formula, symmetry, method, hole effective mass along b [mₑ], hole effective mass along a [mₑ]
NaNpO2(CO3), Pmn21, DFT (r2SCAN), 7.6, 13